First-principles data

- antimony oxybromide [P4/nmm, tetragonal], +3% equibiaxial strain in (001): PET-OMAD-S+D3(BJ) (machine-learned potential) (remark: doubtful: it relaxed to a cell whose proportions differ from the given one's by over 8%) mean atomic volume 19 A^3/atom
- CdLiLaAs2 [P3m1, trigonal], (0001) in-plane biaxial strain of +1.5%, no out-of-plane cell relaxation: DFT (PBEsol) hole conductivity effective mass (directional harmonic mean) 0.229 mₑ, strain-induced change in total energy 4.489 meV/atom, mean in-plane stress σ∥ (positive = tensile) 2.056 GPa
- MgPb3S4 [R-3m]: PET-OMAD-S (machine-learned potential) formation enthalpy -0.8 eV/atom
- IrZrSr2O6 [C2/m, monoclinic], at a pressure of 2 GPa: r2SCAN meta-GGA density of electronic states g(E) within roughly 0.2 eV on either side of the Fermi level 0.340 states/eV per atom, DOS spin polarization near EF -90.64 %, largest on-site spin moment 0.522 Bohr magnetons
- FeSm2Ge4 [Amm2, orthorhombic]: HSE06 hybrid DFT density of electronic states g(E) within roughly 0.2 eV on either side of the Fermi level 0.507 states/eV per atom, DOS spin polarization near EF 36.68 %, largest on-site spin moment 5.395 Bohr magnetons
- Al2CuGeO6 [P-3m1, trigonal]: DFT-LDA calculated electronic band gap 0.0 eV
- PdIrFe4Ge2 [P-4m2, tetragonal]: r2SCAN meta-GGA (remark: doubtful: it includes the strain energy of another functional's geometry) formation enthalpy -0.1 eV/atom
- Pt2Y2O5 [P4_2/m, tetragonal]: LDA+U average electron effective mass 1.27 mₑ
- Fe2Co9Pd [P3m1], +1% uniaxial strain along [0001]: EAM (force field) mean atomic volume 12 A^3/atom
- W3V4 [I4/mmm, tetragonal]: PET-OMat-S (machine-learned potential) frequency of the lowest Γ-point optical mode (negative values denote imaginary frequencies) 53.36 1/cm
- ordered Zr0.5Ti0.5Si0.75Ge0.25Te [C2, monoclinic]: HSEsol density of electronic states g(E) within roughly 0.4 eV on either side of the Fermi level 0.163 states/eV per atom
- V3Se [I-42m, tetragonal]: AM05 density of electronic states g(E) within roughly 0.4 eV on either side of the Fermi level 0.942 states/eV per atom
- Ag2CuAu9 [C2/m]: PET-OMat-S (machine-learned potential) frequency of the lowest Γ-point optical mode (negative values denote imaginary frequencies) 42.56 1/cm
- CaMoO4 [P4/nbm]: HSE06 hybrid DFT photon energy at which the absorption coefficient reaches 10 μm⁻¹ 5.366 eV, power reflection coefficient at 589 nm 11.78 %, index of refraction at 589 nm 2.045, k (589 nm) 0.000, index of refraction at 193 nm 2.427; vs experiment: CaMoO4 (powellite, tetragonal, I41/a): refractive index = 1.974 (at 589 nm)
- Ti2Zr2C3 [C2/m, monoclinic], under +1.5% shear between [001] and [010]: r2SCAN meta-GGA average nearest-neighbor distance ⟨dNN⟩ 2.174 Å, shortest Zr–neighbor distance in the first coordination shell 2.293 Å, distance from zirconium to the furthest atom in its first coordination sphere 2.396 Å
- ordered AgScTe1.5Se0.5 [Pc, monoclinic]: HSE06 hybrid DFT mean atomic volume 33 A^3/atom
- ZnPd2CoSc4 [R-3m, rhombohedral]: r2SCAN meta-GGA c33 166.8 GPa, c44 45.63 GPa, ν_VRH 0.326, longitudinal sound speed in the polycrystalline material 5.211 km s⁻¹, transverse acoustic velocity vT in polycrystalline form 2.647 km s⁻¹, Debye temperature from elastic constants 341.4 K
- In3Y6O2 [I4/mmm, tetragonal], +2.4% equibiaxial strain in (001): HSE06 hybrid DFT mean atomic volume 25 A^3/atom
- Mn5Fe2Ni3 [P4/mmm]: optB88-vdW (remark: doubtful: it includes the strain energy of another functional's geometry) formation enthalpy 0.1 eV/atom
- chalcopyrite copper gallium disulfide, uniaxial strain ε = +0.75% along [100]: OFR2 calculated electronic band gap 0.9 eV; vs experiment: unstrained CuGaS2 (chalcopyrite, I-42d): band gap = 2.53 eV (298 K, direct)
- AsGaO3 [P4mm, tetragonal]: r²SCAN+D3(BJ) hole conductivity effective mass (directional harmonic mean) 1.000 mₑ
- C14H14N4O4 [P-1, triclinic], at a pressure of 4 GPa: DFT-LDA (remark: doubtful) hole conductivity effective mass (directional harmonic mean) 6.085 mₑ
- SnNiMn2 [P4/mmm, tetragonal]: HSE06 hybrid DFT mean atomic volume 17 A^3/atom
- Pd7W [Fm-3m, cubic]: DFT (PBEsol) mean atomic volume 15 A^3/atom